First-principles data

We ran rev-vdW-DF2//r2SCAN+rVV10 on HCOOH on the (101) surface of α-cristobalite SiO$_{2}$ carrying 4.9 Si–CH$_{3}$ groups per nm² (molecular adsorption, coverage 0.61 nm⁻²) (remark: not checked against measurements) and found that its adsorption energy (negative if bound) is -0.44 eV.